First-principles data

| compound | symmetry | functional | result | experiment |
|---|---|---|---|---|
| C3CoSc2Ti | #123 | PBEsol | shear modulus 101 GPa; Young's modulus 256 GPa | - |
| Bi2Ge2S5 | #6 | r²SCAN+rVV10 | net moment 0.00 μB per atom | - |
| Cu2O(O2)(SeO3) | P-1 | r²SCAN+rVV10 | density 4.49 g/cm³; energy above competing phases 107 meV/atom; cohesive energy 3.69 eV/atom | - |
| AlF2Li2N | #129 | r2SCAN | net moment 0.00 μB per atom | - |
| K2O3Rh | #71 | r2SCAN | energy of formation -1.22 eV per atom | - |
| (1 1 0) lanthanum titanium oxynitride surface | #33 | r2SCAN | surface energy 1.58 J/m² | - |
| Co2Ni4Si3 | #38 | r2SCAN | energy of formation -0.42 eV per atom | - |
| hexagonal FeInO3 | #194 | r²SCAN+U+rVV10 | net moment 0.00 μB per atom | - |
| AlB2FeRe4 | #187 | r2SCAN | shear modulus 84 GPa; Young's modulus 226 GPa | - |
| HgSe5Zn4 | #5 | HSE06 | calculated band gap 1.71 eV | - |
| CrCuSe4Sn | #74 | r2SCAN | calculated band gap 0.19 eV | CrCuSe4Sn (cubic, Fd-3m): band gap 0.5 eV |
| Au5Ge2As3 | Pnma | r²SCAN+rVV10 | volume 20.3 Å³ per atom | - |